DFT results

Compound; Space group; Case; Theory; Remark; Result
MgPdGa; P-62m, no. 189; (10-10) face, 21.3 Å thick film; r²SCAN+SOC; doubtful: it includes the strain energy of another functional's geometry; surface energy per unit area 1.1 J/m^2
MgCe2Cu2; P4/mbm, no. 127; (100) face, 3.9 Å thick film; SevenNet-l3i5 (machine-learned potential); -; surface energy per unit area 0.8 J/m^2
MnPdS2; R-3m; (10-10) surface, 5.4 Å film; r²SCAN; doubtful; WF 5.6 eV
Zr3PtNi2Zn3; P-62m, no. 189; (10-10) face, 12.0 Å thick film; r²SCAN; -; near-Fermi-level density of states (DOS, window half-width ≈ 0.2 eV) 0.718 states/eV per atom
PdAu4In2; Cmmm; Ag substituting for In, 1 in 8; r²SCAN; -; near-Fermi-level density of states (DOS, window half-width ≈ 0.4 eV) 0.338 states/eV per atom
In2Ga2Se5Te; Cm, no. 8; -; rVV10; -; V/N 28 Å³/atom
CuBSSe; Cc; (010) surface, 7.2 Å film; BEEF-vdW; -; valence band maximum below the vacuum level 5.4 eV
PdPtPTe3; C2/m, no. 12; -; HSE; -; near-Fermi-level density of states (DOS, window half-width ≈ 0.4 eV) 0.286 states/eV per atom
SrCa4S5; C2/m, no. 12; -; HSE; -; V/N 24 Å³/atom
V4MoIr5; P4/mmm, no. 123; -; DFT-LDA; -; near-Fermi-level density of states (DOS, window half-width ≈ 0.2 eV) 0.983 states/eV per atom
1T-PtSe2; P-3m1; -; LDA (VWN); -; near-Fermi-level density of states (DOS, window half-width ≈ 0.4 eV) 0.272 states/eV per atom
Sc5ZrRh4; P4/mmm, no. 123; (110) face, 9.0 Å thick film; r²SCAN+SOC; -; calculated bandgap energy 0.0 eV
Rh2PdZn3; P4/mmm, no. 123; -; r²SCAN; -; "a-axis length 3.002 Å; cell length c 8.976 Å; mass density 10.44 g/cm3; avg. NN distance r_NN 2.582 Å; shortest interatomic distance 2.568 Å"
Cs2AgCl7; I4/mmm, no. 139; (010) face, 3.8 Å thick film; r²SCAN; -; calculated smallest direct gap 0.618 eV
Sr3Fe3Si2SbO14; P321, no. 150; nickel atom occupying an iron lattice site (Ni_Fe), 1 out of 6; r²SCAN+rVV10; not the ground state; substitution energy 2.1 eV
SbS2; -; 2D sheet; DFT-LDA; -; "calculated maximum bandgap in the neighbourhood of the Fermi energy 1.342 eV; calculated gap between the highest occupied and lowest unoccupied levels 1.342 eV"